First-principles data

carbon (C) (Fd-3m), Ge-vacancy complex, charge -1, spin 1/2, about C2h symmetry, nucleus: C with 3 C at 1.50 to 1.53 Å and 1 Ge at 2.02 Å, with the most spin, mean of 4 alike by PBEsol on HSE06 geometries (remark: not a gapped ground state in this method) => ¹³C isotropic hyperfine parameter a_iso 57.4 MHz, b(¹³C) (where A∥ = a + 2b) 17.4 MHz, N↑ − N↓ in the atom's Voronoi cell 0.152 electrons
4H-silicon carbide (P6_3mc), substitutional vanadium impurity at the Si site neighboring a substitutional F impurity at the C site, 4H polytype, charge +1, spin 3/2, on the hexagonal site of C and the quasi-cubic site of Si, about C1 symmetry, nucleus: C with 3 Si at 1.85 to 1.86 Å and 1 V at 2.03 Å, 2.03 Å from the atom with the most spin by r²SCAN on HSE06 geometries (remark: this charge is never the stable one; a state with opposed spins is lower; the ground state is unsure; in a test radical the isotropic part was over 25% off the all-electron value) => ¹³C isotropic hyperfine parameter a_iso -9.63 MHz, b(¹³C) (where A∥ = a + 2b) 0.20 MHz